Simulation summary

| Crystal | System | Method | Remark | Result |
|---|---|---|---|---|
| vertical heterostructure of two MoS2 layers beneath one WS2 layer, arranged AbA CaC AcA from the bottom up | stacking notation starts at the bottom, capitals mark anions, common in-plane lattice imposed on the layers | rev-vdW-DF2 | not checked against measurements | interlayer gap d between layers 1 and 2 from the bottom, measured between facing atomic planes 3.018 angstrom; interlayer gap d between layers 2 and 3 from the bottom, measured between facing atomic planes 3.051 angstrom |
| a 5-layer stack of WSe2 in AbA BaB AbA BaB AbA stacking | sites lettered from the bottom, anions in capitals | LDA | not checked against measurements | interlayer gap d between layers 1 and 2 from the bottom, measured between facing atomic planes 3.067 angstrom; interlayer gap d between layers 2 and 3 from the bottom, measured between facing atomic planes 3.076 angstrom; interlayer gap d between layers 3 and 4 from the bottom, measured between facing atomic planes 3.076 angstrom; interlayer gap d between layers 4 and 5 from the bottom, measured between facing atomic planes 3.067 angstrom |
| 6-monolayer-thick MoSe2 film stacked AbA/BcB/AbA/BcB/AbA/BcB from bottom to top | stacking written from the bottom layer up, anion sites capitalized | LDA | not checked against measurements | interlayer gap d between layers 1 and 2 from the bottom, measured between facing atomic planes 3.037 angstrom; interlayer gap d between layers 2 and 3 from the bottom, measured between facing atomic planes 3.048 angstrom; interlayer gap d between layers 3 and 4 from the bottom, measured between facing atomic planes 3.050 angstrom; interlayer gap d between layers 4 and 5 from the bottom, measured between facing atomic planes 3.049 angstrom; interlayer gap d between layers 5 and 6 from the bottom, measured between facing atomic planes 3.040 angstrom |
| 4-layer stack of BN in Ab Bc Ab Ba stacking | stacking written from the bottom layer up, anion sites capitalized | r2SCAN+rVV10 | - | interlayer gap d between layers 1 and 2 from the bottom, measured between facing atomic planes 3.277 angstrom; interlayer gap d between layers 2 and 3 from the bottom, measured between facing atomic planes 3.264 angstrom; interlayer gap d between layers 3 and 4 from the bottom, measured between facing atomic planes 3.286 angstrom |
| a 3-layer stack of GaSe in AbbA CaaC AbbA stacking | sites lettered from the bottom, anions in capitals | LDA | not checked against measurements | interlayer gap d between layers 1 and 2 from the bottom, measured between facing atomic planes 3.097 angstrom; interlayer gap d between layers 2 and 3 from the bottom, measured between facing atomic planes 3.097 angstrom |
| 5-layer stack of WS2 in AbA BcB CbC BcB CaC stacking | stacking written from the bottom layer up, anion sites capitalized | rev-vdW-DF2 | not checked against measurements | interlayer gap d between layers 1 and 2 from the bottom, measured between facing atomic planes 3.051 angstrom; interlayer gap d between layers 2 and 3 from the bottom, measured between facing atomic planes 3.055 angstrom; interlayer gap d between layers 3 and 4 from the bottom, measured between facing atomic planes 3.056 angstrom; interlayer gap d between layers 4 and 5 from the bottom, measured between facing atomic planes 3.051 angstrom |
| 5-layer stack of InSe in AbbA CaaC AbbA CaaC AbbA stacking | stacking written from the bottom layer up, anion sites capitalized | LDA | not checked against measurements | interlayer gap d between layers 1 and 2 from the bottom, measured between facing atomic planes 2.871 angstrom; interlayer gap d between layers 2 and 3 from the bottom, measured between facing atomic planes 2.872 angstrom; interlayer gap d between layers 3 and 4 from the bottom, measured between facing atomic planes 2.872 angstrom; interlayer gap d between layers 4 and 5 from the bottom, measured between facing atomic planes 2.871 angstrom |
| MoSe2/WSe2/WSe2 trilayer with AbA CaC AbA stacking (bottom to top) | stacking notation starts at the bottom, capitals mark anions, common in-plane lattice imposed on the layers | r2SCAN+rVV10 | not checked against measurements | interlayer gap d between layers 1 and 2 from the bottom, measured between facing atomic planes 3.263 angstrom; interlayer gap d between layers 2 and 3 from the bottom, measured between facing atomic planes 3.280 angstrom |
| 3-layer H-MoTe2 slab in the AbA/BaB/AbA configuration | stacking written from the bottom layer up, anion sites capitalized | LDA | not checked against measurements | interlayer gap d between layers 1 and 2 from the bottom, measured between facing atomic planes 3.287 angstrom; interlayer gap d between layers 2 and 3 from the bottom, measured between facing atomic planes 3.287 angstrom |
| stack of α-In2Se3-type Ga2Se3 (fourfold side up), α-In2Se3-type Ga2Se3 (fourfold side down) and α-In2Se3-type Ga2Se3 (fourfold side up) (bottom to top) in AcBbA BcCaB CbAaC stacking | stacking written from the bottom layer up, anion sites capitalized | LDA | not checked against measurements | interlayer gap d between layers 1 and 2 from the bottom, measured between facing atomic planes 3.099 angstrom; interlayer gap d between layers 2 and 3 from the bottom, measured between facing atomic planes 2.977 angstrom |
| a 4-layer stack of MoS2 in AbA CaC AcA CbC stacking | sites lettered from the bottom, anions in capitals | optB86b-vdW | not checked against measurements | interlayer gap d between layers 1 and 2 from the bottom, measured between facing atomic planes 3.037 angstrom; interlayer gap d between layers 2 and 3 from the bottom, measured between facing atomic planes 3.058 angstrom; interlayer gap d between layers 3 and 4 from the bottom, measured between facing atomic planes 3.037 angstrom |
| 5-layer stack of GaS in AbbA BccB AbbA BccB AbbA stacking | stacking written from the bottom layer up, anion sites capitalized | LDA | not checked against measurements | interlayer gap d between layers 1 and 2 from the bottom, measured between facing atomic planes 3.024 angstrom; interlayer gap d between layers 2 and 3 from the bottom, measured between facing atomic planes 3.018 angstrom; interlayer gap d between layers 3 and 4 from the bottom, measured between facing atomic planes 3.018 angstrom; interlayer gap d between layers 4 and 5 from the bottom, measured between facing atomic planes 3.024 angstrom |